Calculated properties

MoP(PF$_{3}$)$_{2}$ on Mo/N-terminated β-Mo$_{2}$N(001) by rev-vdW-DF2 => minimum bond length from adsorbed-species molybdenum to surface nitrogen 2.08 Å, shortest bond between an Mo atom of the adsorbate and an Mo atom of the surface 2.56 Å, minimum bond length from adsorbed-species fluorine to surface molybdenum 2.24 Å, minimum bond length from adsorbed-species phosphorus to surface molybdenum 2.50 Å, r$_{max}$(Mo–P), adsorbate-internal bonds 2.53 Å, r$_{max}$(F–P), adsorbate-internal bonds 1.77 Å